AlAs2Ga2In5N6 (space group Imm2, #44) by GGA-PBEsol → ΔE_mix vs. Amm2 In3GaN3As and Amm2 Al3GaN3As 38.57 meV atom⁻¹